Calculated properties

DFT (PBEsol) predicts that Lu3InAl4O12 (R3) has a mean atomic volume of 10 Å3/atom.
DFT (PBE) predicts that a germanium atom occupying a silicon lattice site (next to 1 Mo, 5 Pt and 2 Si) in MoPt2Si3 (Pmc2_1) (substituted fraction x = 1/12) has an electronic density of states near the Fermi level (within about 0.4 eV) of 0.223 states/eV per atom.
DFT (PBEsol) predicts that Ga5AlP4As2 (P3m1) has an elastic modulus C13 of 34.94 GPa, an elastic modulus C33 of 176.4 GPa, an elastic modulus C44 of 38.13 GPa, an isotropic Poisson ratio (VRH) of 0.251 and a Vickers hardness (empirical model) of 7.185 GPa.
PBE+D3(BJ) gives K4AgAuP2 (C2/m) a calculated band-gap energy of 1.1 eV.
PBE0@PBE predicts that ZrGe3O8 (Pmmm) has a calculated widest band gap in the vicinity of the Fermi level of 3.755 eV and a calculated highest occupied to lowest unoccupied eigenvalue gap of 3.755 eV.
DFT (PBEsol) gives MnP-type PdSi (Pnma) (remark: doubtful: it includes the strain energy of another functional's geometry) an E_f of -0.6 eV/atom. When it is measured, the formation enthalpy is -57.8 kJ/mol.
DFT (PBE) gives the (11-20) facet of GaInPSb (R3m) (4.2 Å slab) an ionization potential (IP) of 5.1 eV.
DFT (PBEsol) predicts that the (110) facet of CsK3 (P4/mmm) (7.6 Å slab) (remark: doubtful) has an electronic density of states near the Fermi level (within about 0.2 eV) of 1.011 states/eV per atom.
RPBE gives the (010) surface of InGaAlAs3 (Imm2) (8.3 Å film) a conduction band minimum below the vacuum level of 3.8 eV.
DFT (PBEsol) predicts that the (100) facet of Pb4SnSe5 (I4/mmm) (6.4 Å slab) has a specific surface energy of 0.6 J/m2.
DFT (PBE) predicts that IrCoGeSi (P2_1) (remark: without LO-TO splitting) has a maximum zone-center phonon frequency (no LO-TO splitting) of 377 cm-1.
HSE06+D3(BJ) gives Ca4Bi2S (Fmmm) a calculated band-gap energy of 1.2 eV.